First-principles data

Task: estimate the r²SCAN+rVV10 shifted to the HSE06 gap result for C6H4LiNO3 (space group C2/c).
Answer: nb(589 nm) 1.53, RI at 589 nm (21° from the c axis) 1.87 and principal refractive index at 589 nm (12° from a) 2.15

Q: What does r²SCAN shifted to the HSE06 gap give for erbium(III) sulfide (space group P2_1/m)?
A: The refractive index along the a axis at 589 nm is 2.64, the nb(589 nm) is 2.67 and the refractive index along c* at a wavelength of 589 nm is 2.68.

Task: estimate the r²SCAN+rVV10 shifted to the HSE06 gap result for C8H20Br4N2Pb (space group P2_1/c).
Answer: refractive index n for 589 nm light polarised nearly normal to the b–c plane 1.84, nb(589 nm) 1.88 and RI at 589 nm (4° from the c axis) 1.89

Q: What does r²SCAN shifted to the HSE06 gap + SOC give for Cs2U3HfO12 (space group R-3m)?
A: The no(589 nm) is 2.02 and the nc(589 nm) is 2.01.

Task: estimate the r²SCAN shifted to the HSE06 gap + SOC result for AuLaO2 (space group R-3m).
Answer: no(589 nm) 2.29 and nc(589 nm) 2.19

Task: estimate the r²SCAN shifted to the HSE06 gap result for ZnHgLi2Cl6 (space group R3).
Answer: no(589 nm) 1.97 and nc(589 nm) 1.95

Task: estimate the r²SCAN+U shifted to the HSE06 gap result for VNb6Tl2Cl18 (space group R-3).
Answer: no(589 nm) 2.10 and nc(589 nm) 2.18

Q: What does r²SCAN+U+rVV10 shifted to the HSE06 gap give for CoSnBr6 (space group C2/c)?
A: The nc(589 nm) is 2.16, the nb(589 nm) is 2.19 and the refractive index along the a axis at 589 nm is 2.20.